formula & case & method & remark & result \\
\hline
Cr at the Σ19 symmetric tilt grain boundary of bcc Mo with boundary plane (116) and tilt axis [1-10] & Γ = 1/0.61 atoms/nm² & r2SCAN meta-GGA & only its sign was checked against measurements & Rice-Wang change in work of separation per solute atom, solute at its most stable site on either fracture surface (negative if embrittling) -0.09 eV; change in work of separation per unit area (solute at its most stable site on either fracture surface) -0.02 J/m^2 \\
Al impurity at the Σ7 (321)[-111] symmetric tilt grain boundary of face-centered cubic Ir & Γ = 1/0.83 atoms/nm² & r2SCAN meta-GGA & only its sign was checked against measurements & Rice-Wang embrittlement energy per solute atom, signed negative for embrittlers and positive for cohesion enhancers, solute not redistributed after cleavage -0.42 eV; change in work of separation per area, solute retained at the site exposed by cleavage -0.08 J/m^2 \\
W at the Σ27 (115)[1-10] symmetric tilt grain boundary in fcc Cu & one solute atom per 1.00 nm² & RPBE & only its sign in r2SCAN was checked against measurements & Rice-Wang change in work of separation per solute atom, solute at its most stable site on either fracture surface (negative if embrittling) 0.05 eV \\
Mg in hcp Ru at the symmetric tilt grain boundary with boundary plane (10-13) and rotation axis [1-210] & Γ = 1/0.67 atoms/nm² & RPBE & only its sign in r2SCAN was checked against measurements & Rice-Wang change in work of separation per solute atom, solute at its most stable site on either fracture surface (negative if embrittling) -1.30 eV \\
interstitial boron (B) at the metastable coincident interface between N-terminated WC-type TaN(0001) and Al-terminated θ-CuAl2(001) & one impurity atom per 1.08 nm², near-coincidence match of 3:15 surface cells, in-plane rotation 15°, misfit accommodated by straining TaN 0.1% and -3.7% & RPBE & the same calculation in r2SCAN missed its lab check; an idealized interface, with no sites tried inside the TaN; the clean interface may be only metastable; a lower structure may exist; the fracture surfaces are metastable; the conductor would break within itself first & Rice-Wang change in work of separation per solute atom, solute on the CuAl2 fracture surface (negative if embrittling) -0.08 eV \\